First-principles data

- KRbMg$_{3}$GeP$_{4}$ (P2): PBEsol+D3(BJ) mixing energy relative to Rb$_{2}$Mg$_{3}$GeP$_{4}$ and K$_{2}$Mg$_{3}$GeP$_{4}$ in the C222 structure 0.708 meV per atom